Calculated properties

Compound	Symmetry	Theory	ΔH_f [eV/atom]	experimental value
Th₂Se₅	Pbcn, No. 60	r2SCANh	-1.83	-
Sc₂CBi	P6₃/mmc, No. 194	DFT (r2SCAN)	-0.78	-
MnCo₃Ga₂	Cmmm, No. 65	DFT (r2SCAN)	-0.20	-
KCu₂TaS₄	Ama2, No. 40	DFT (r2SCAN)	-1.01	-
ScIrSi₂	Pnma, No. 62	DFT (r2SCAN)	-0.85	-
Zn3CrO6	P-1	r2SCAN+rVV10	-1.70	-
ErNiSb₂	P4/nmm, No. 129	DFT (r2SCAN)	-0.72	-
TaSb₃O₈	Pc, No. 7	DFT (r2SCAN)	-1.96	-
Ti5Al3C	P63/mcm	DFT (r2SCAN)	-0.49	-
VCr₈	I4/mmm, No. 139	DFT (r2SCAN)	0.01	-
K₃Tl(TeO₃)₂	P3̄, No. 147	hybrid DFT (HSE06)	-1.31	-
chalcopyrite cadmium tin phosphide	-	HSE06+D3	-0.13	formation enthalpy -89.8 kJ/mol, or -0.233 eV/atom
Ba₂AsCl	I4₁/amd, No. 141	HSEsol	-1.90	-
In₄Sb₃Se	I4̄2m, No. 121	r2SCAN+rVV10	-0.21	-
Cu₂HgSiTe₂Se₂	Fmm2, No. 42	DFT (r2SCAN)	-0.23	-
chromium antimonate	I4₁md, No. 109	r2SCAN+U	-2.00	-
YSc3S6	R-3	r2SCAN+rVV10	-2.15	-
RaLaMn₂O₆	P4/mmm, No. 123	r2SCAN+U	-2.71	-
Cd₄TeSe₂S	I4̄2m, No. 121	r2SCAN+rVV10	-0.68	-
La₂Mg₃Al	R3̄m, No. 166	DFT (r2SCAN)	-0.24	-
TaSe₄	P4/mcc, No. 124	r2SCAN+rVV10	-0.57	-
Hf₃Zn₃C	Fd3̄m, No. 227	DFT (r2SCAN)	-0.54	-
trigonal strontium digermanide	-	vdW-DF-cx	-0.57	-
BaCu₂Ga	R3̄m, No. 166	DFT (r2SCAN)	-0.25	-